Calculated properties

hybrid DFT (HSE06) run on TiRhCu [I4mm], neutral O_i, 27-atom cell finished: density of states within about 0.4 eV of the Fermi energy = 0.354 states/eV per atom
hybrid DFT (HSE06) run on L12 TiPt3 [Pm-3m], Li_Ti, 1 in 8 (remark: doubtful) finished: density of states within about 0.4 eV of the Fermi energy = 0.293 states/eV per atom
DFT-PBEsol run on MoW3Pt8 [Immm] finished: density of states within about 0.4 eV of the Fermi energy = 0.735 states/eV per atom, energy relative to the composition-weighted average of MoPt2 and WPt2 in their P6/mmm forms = -0.848 meV per atom
DFT (r2SCAN) run on Y3Zn2Si4 [C2/m], neutral Zn-on-Si antisite (next to 1 Si and 2 Zn), 27-atom cell finished: density of states within about 0.4 eV of the Fermi energy = 0.331 states/eV per atom
r²SCAN+D3(BJ)-ATM run on TiNb5C2N4 [P1], O_C (next to 6 Nb), 1 in 8 finished: density of states within about 0.4 eV of the Fermi energy = 0.367 states/eV per atom
r²SCAN+rVV10 run on Ni3GeSi2 [P21/m], neutral Ge_Ni (next to 1 Ge, 4 Ni and 5 Si), 24-atom cell finished: density of states within about 0.4 eV of the Fermi energy = 0.400 states/eV per atom
DFT (LDA) run on In2Te3 [C2/m] finished: density of states within about 0.4 eV of the Fermi energy = 0.400 states/eV per atom
r²SCAN+D3(BJ) run on 2H-tantalum disulphide, Sn_S, 6.25% Sn (remark: doubtful: the average over energy may be far from the value at the Fermi level itself, and can even change the other way) finished: density of states within about 0.4 eV of the Fermi energy = 0.442 states/eV per atom
hybrid DFT (HSE06) run on Ag3Cu4 [R3] finished: density of states within about 0.4 eV of the Fermi energy = 0.229 states/eV per atom
DFT (r2SCAN) run on MnNi3Te4 [P-43m] (remark: not the ground state) finished: density of states within about 0.4 eV of the Fermi energy = 0.801 states/eV per atom, spin polarization near the Fermi level = 9.76 %, maximum site-projected spin moment = 3.691 Bohr magnetons
r²SCAN+SOC run on TiV8Mo3 [P3m1], Ta substituting for Mo (next to 3 Mo, 1 Ti and 12 V), 1 in 9 finished: density of states within about 0.4 eV of the Fermi energy = 0.751 states/eV per atom
vdW-DF2 run on Ta2WMoS8 [Imm2] finished: density of states within about 0.4 eV of the Fermi energy = 0.383 states/eV per atom
DFT (r2SCAN) run on ordered Sr0.5Ca0.5RuO3 [Amm2] finished: density of states within about 0.4 eV of the Fermi energy = 0.628 states/eV per atom
rMS-RPBEl run on A15 Mo3Al [Pm-3n], Bi substituting for Al, 1 in 8 finished: density of states within about 0.4 eV of the Fermi energy = 0.478 states/eV per atom
DFT-PBEsol run on Mn7Fe [Fm-3m], neutral Mn vacancy (next to 2 Fe and 10 Mn), 32-atom cell (remark: doubtful: the cells may be in different spin or electronic states, so their differences needn't come from the stated change) finished: density of states within about 0.4 eV of the Fermi energy = 1.326 states/eV per atom, spin polarization near the Fermi level = -6.09 %, net magnetic moment of the simulation cell (spin only) = 0.653 Bohr magnetons, maximum site-projected spin moment = 1.250 Bohr magnetons
hybrid DFT (HSE06) run on Ca2Zn3Ga4Al [P-4m2], neutral Zn_i, 30-atom cell finished: density of states within about 0.4 eV of the Fermi energy = 0.191 states/eV per atom
DFT-PBEsol run on Y2CuGa [P4/mmm], Hg_Ga, 1 in 8 finished: density of states within about 0.4 eV of the Fermi energy = 0.753 states/eV per atom
DFT-PBEsol run on Sc3GeS2 [P-3m1], Ta_Sc (next to 6 S), 8.33% Ta finished: density of states within about 0.4 eV of the Fermi energy = 0.485 states/eV per atom
DFT (r2SCAN) run on BaMgCu2 [P63/mmc] finished: density of states within about 0.4 eV of the Fermi energy = 0.500 states/eV per atom
mBEEF run on L12 TaCo3 finished: density of states within about 0.4 eV of the Fermi energy = 0.694 states/eV per atom
r²SCAN+D3(BJ) run on ZrIBr2 [Ama2], Te_I, 1 in 8 (remark: doubtful: the cells may differ in a second way, such as a distortion that only some of them made, so their differences needn't come from the stated change) finished: density of states within about 0.4 eV of the Fermi energy = 0.191 states/eV per atom
r²SCAN+SOC run on Sr2Cu4GaSn3 [P-4m2], neutral Cu vacancy (site 1 of 3), 30-atom cell finished: density of states within about 0.4 eV of the Fermi energy = 0.428 states/eV per atom
SG4 run on Ca2Pd3AgAs4 [P-4m2], Cd_Ag, 1 in 4 finished: density of states within about 0.4 eV of the Fermi energy = 0.341 states/eV per atom
r²SCAN+SOC run on copper germanium sulphide (Cu2GeS3) [Imm2], Pt_Ge, 1 in 5 finished: density of states within about 0.4 eV of the Fermi energy = 0.248 states/eV per atom